DFT results

BaLaNb2O3N3 (Pc, monoclinic) / HSE / calculated band gap: 2.37 eV